Computed values

Ca2LaY (110) in P4mm, 10.5 Å thick film by hybrid DFT (HSE06) => N(E) within ~0.2 eV of E_F 1.053 states/eV per atom
Ni7GaAs2 (100) in I4/mmm, 3.6 Å thick film by DFT (r2SCAN) (remark: doubtful: the cells may differ in a second way, such as a distortion that only some of them made, so their differences needn't come from the stated change) => N(E) within ~0.2 eV of E_F 0.920 states/eV per atom
TaRhCoZn in I-4m2 by rev-vdW-DF2 => N(E) within ~0.2 eV of E_F 0.368 states/eV per atom, ⟨v_F⟩ 5.137 10⁵ m/s
Cr2Co in I4/mmm by DFT (LDA) => N(E) within ~0.2 eV of E_F 0.769 states/eV per atom, ⟨v_F⟩ 3.404 10⁵ m/s